Simulation summary

| crystal | system | functional | remark | result |
|---|---|---|---|---|
| the aqueous oxidation of the Ge-Ge bond of Ge(OGeH3)(GeH3)2-GeH3 (a cluster model of germanium under its native oxide) by peracetic acid | 3 further explicit waters, etchant at 1 mol/L, multistep oxidation | r2SCAN-D4/SMD//B3LYP-D4 | this method missed its lab check | ΔG(separated reactants → reactant complex) at 25 °C 16.8 kJ mol⁻¹; G(TS1) − G(separated reactants) for Ge–O formation at 25 °C 83.7 kJ mol⁻¹; ΔG of the adduct intermediate with respect to the separate reactants at 25 °C 26.7 kJ mol⁻¹; Gibbs free energy of TS2 (Ge–O formation, Ge–Ge and O–O cleavage, H transfer) relative to the separated reactants at 25 °C 59.1 kJ mol⁻¹; G(product complex) − G(separated reactants) at 25 °C -345.2 kJ mol⁻¹ |
| Si-O bond-breaking step in the wet etch of Si(CH₃)₂(OH)-OSiH₃ (cluster model of an organosilicate low-k dielectric) by aqueous OH⁻ with N(CH₃)₄⁺ | 3 additional explicit water molecules, 1 M preassociated etchant, associative pathway | LC-ωPBE-D3(BJ)/SMD//B3LYP-D4 | this method missed its lab check | ΔG(separated reactants → reactant complex) at 25 °C -8.2 kJ mol⁻¹; G(TS1) − G(separated reactants) for Si–O formation at 25 °C 59.8 kJ mol⁻¹; ΔG of the adduct intermediate with respect to the separate reactants at 25 °C 49.7 kJ mol⁻¹; G(TS2) − G(separated reactants) for the Si–O bond-breaking step at 25 °C 57.5 kJ mol⁻¹; G(product complex) − G(separated reactants) at 25 °C -7.5 kJ mol⁻¹ |